Simulation summary

Calculations on In6Te2Se3S [Cm, #8] with PBE+D3(BJ) yield a ΔEf of -0.42 eV atom⁻¹.

Calculations on ordered PtGe0.5Si0.5 [Pmn2_1, #31] with DFT (LDA) (remark: doubtful: it includes the strain energy of another functional's geometry) yield a ΔEf of -0.61 eV atom⁻¹.

Calculations on a two-dimensional crystal of W2MoReSeS7 with MACE-MPA-0 (machine-learned potential) yield a ΔEf of -0.71 eV atom⁻¹.

Calculations on ordered Sn0.5Ge0.5TiO4 [P3, #143] with DFT (r2SCAN) yield a ΔEf of -2.39 eV atom⁻¹.